First-principles data

Sc3HgN (Pm-3m)
functional: r2SCAN+rVV10
heat of formation: -1.28 eV/atom

ordered MgIn0.5Ga0.5 (P4/mmm)
functional: DFT-r2SCAN
heat of formation: -0.13 eV/atom

TeOF2 (P41)
functional: DFT-r2SCAN
heat of formation: -1.82 eV/atom

TaNbS2Cl2 (P3m1)
functional: vdW-DF-cx
heat of formation: -1.32 eV/atom

GaS (C2/m)
functional: r2SCAN+rVV10
heat of formation: -0.65 eV/atom
observed: GaS (P63/mmc): formation enthalpy = -46.4 kcal/mol, or -1.01 eV/atom (298 K, combustion calorimetry)

NOF (Pmn21)
functional: rev-vdW-DF2
heat of formation: -0.53 eV/atom

Ca4AsCl5 (P-3m1)
functional: DFT-r2SCAN
heat of formation: -2.43 eV/atom

Ta8Nb (I4/mmm)
functional: DFT-r2SCAN
heat of formation: 0.00 eV/atom

K2NaGaH6 (Fm-3m)
functional: DFT-r2SCAN
heat of formation: -0.22 eV/atom

lithium zinc vanadate (LiZnVO4) (P2_1)
functional: DFT-r2SCAN
heat of formation: -2.27 eV/atom

La3Al2Si2 (Immm)
functional: DFT-r2SCAN
heat of formation: -0.72 eV/atom

PdNbSbO5 (Pm)
functional: r2SCAN+rVV10
heat of formation: -1.76 eV/atom

BaAu2Bi2 (Cmmm)
functional: DFT-PBE
heat of formation: -0.41 eV/atom

KMn2PSe (I4mm)
functional: r2SCAN+rVV10
heat of formation: -0.91 eV/atom

LiAl(CN2)2 (P2/m)
functional: r2SCAN+rVV10
heat of formation: -0.65 eV/atom

Tl2Ba3I8 (P1)
functional: r2SCAN+rVV10
heat of formation: -1.64 eV/atom